Simulation summary

Within PBEsol on HSE06 geometries, Ag on In's site in bixbyite In2O3 (Ia-3) (charge -1, spin 1/2, on the In site with 6 O at a mean 2.19 Å, about C2 symmetry, nucleus: In with 6 O at 2.14 to 2.24 Å, 3.77 Å from the atom with the most spin, mean of 2 alike) (remark: the isotropic part lacks core polarization) is found to have a Fermi contact hyperfine parameter a of ¹¹⁵In of -4.89 MHz and an anisotropic ¹¹⁵In hyperfine interaction constant b (A∥ = a + 2b) of 2.00 MHz.
P on In's site next to a vacancy of In in zinc-blende InP (F-43m) (charge 0, spin 1/2, about Cs symmetry, nucleus: In with 4 P at 2.51 to 2.73 Å, 6.27 Å from the atom with the most spin, mean of 2 alike) was studied in PBEsol on HSE06 geometries (remark: a lower, rearranged state exists; the isotropic part lacks core polarization), where its Fermi contact hyperfine parameter a of ¹¹⁵In equals 52.9 MHz and its anisotropic ¹¹⁵In hyperfine interaction constant b (A∥ = a + 2b) equals 4.90 MHz.